Computed values

Task: estimate the r2SCAN meta-GGA result for Au8Sn3 [C2/m].
Answer: N(E) within ~0.4 eV of EF 0.307 states/eV per atom

Task: estimate the rMS-RPBEl result for Ti2TaMoC3 [P-1].
Answer: N(E) within ~0.4 eV of EF 0.418 states/eV per atom

Q: What does rVV10 give for 1T-tantalum(IV) sulfide?
A: The N(E) within ~0.4 eV of EF is 0.492 states/eV per atom and the ΔE (vs. Fmm2 phase) is 7.31 meV/atom.

Q: What does r2SCAN meta-GGA give for Ir3Fe3Pt [Cmcm]?
A: The N(E) within ~0.4 eV of EF is 0.855 states/eV per atom and the maximum local spin moment is 3.185 Bohr magnetons.

Q: What does DFT (PBEsol) give for Ta3W13 [Amm2] (under 5 GPa)?
A: The N(E) within ~0.4 eV of EF is 0.406 states/eV per atom.

Task: estimate the DFT (PBEsol) result for Sc5SiSe4S [C2/m] (-3% biaxial strain in (001), no Poisson relaxation).
Answer: N(E) within ~0.4 eV of EF 0.217 states/eV per atom, strain energy 24.93 meV/atom and average in-plane stress (tensile positive) -6.791 GPa

Q: What does TPSS give for TaTiSn2Se8 [C2/m]?
A: The N(E) within ~0.4 eV of EF is 0.396 states/eV per atom.

Q: What does r2SCAN-L give for BaNi4O8 [R-3m]?
A: The N(E) within ~0.4 eV of EF is 0.523 states/eV per atom, the spin polarization around the Fermi energy is 48.30 % and the maximum local spin moment is 1.304 Bohr magnetons.

Task: estimate the TM result for Nb3Ru6Ti2Al [Immm] (remark: doubtful: the average over energy may be far from the value at the Fermi level itself, and can even change the other way).
Answer: N(E) within ~0.4 eV of EF 0.813 states/eV per atom

Task: estimate the BEEF-vdW result for ordered Sr1.5Ca1.5Zn [Pmmm].
Answer: N(E) within ~0.4 eV of EF 1.000 states/eV per atom

Q: What does r2SCAN meta-GGA give for Pd3Pt2Ni3 [R3m] (treated as non-magnetic)?
A: The N(E) within ~0.4 eV of EF is 1.794 states/eV per atom and the relative energy E_rel (FM-initialized state taken as zero) is 288.9 meV per Ni atom.

Task: estimate the HSE06 hybrid DFT result for Sn7Ga2O6 [C2/m].
Answer: N(E) within ~0.4 eV of EF 0.184 states/eV per atom